Simulation summary

We ran r2SCAN meta-GGA on the (2 2 1) surface plane of ZrIr2Zn (Cmcm) and found that its work function is 4.63 eV.

We ran r2SCAN meta-GGA on the (010) surface of MgRhIr2O8 (Immm) and found that its work function is 6.40 eV.

When the (1 1 2) surface plane of VW4Ge2Si (I4/mcm) is calculated with r2SCAN meta-GGA, the work function is 4.35 eV.

We ran r2SCAN meta-GGA on the (010) surface of Ca5Au2Tl4 (Pbam) and found that its work function is 3.07 eV.